DFT results

Cu on C's site in 3C-SiC (space group F-43m) (charge +2, 1 unpaired electron, no free-carrier scattering, 1e20 defects/cm³) was studied in PBEsol (partly with r²SCAN force constants) + T-matrix and Boltzmann transport (remark: the same calculation in r2SCAN missed its lab check on dopants that give free carriers; leaves out scattering by the defect's spin or reorientation; rough, as its electronic state depends on the k-points; sensitive to a small gap between the defect's levels), where its average inverse relaxation time for phonon-defect scattering at 2 THz (mass term only) equals 0.29 ns⁻¹, its average inverse relaxation time for phonon-defect scattering at 3 THz (mass term only) equals 1.9 ns⁻¹, its average inverse relaxation time for phonon-defect scattering at 4 THz (mass term only) equals 9.0 ns⁻¹, its average inverse relaxation time for phonon-defect scattering at 6 THz (mass term only) equals 140 ns⁻¹, its average inverse relaxation time for phonon-defect scattering at 8 THz (mass term only) equals 95 ns⁻¹ and its average inverse relaxation time for phonon-defect scattering at 12 THz (mass term only) equals 57 ns⁻¹.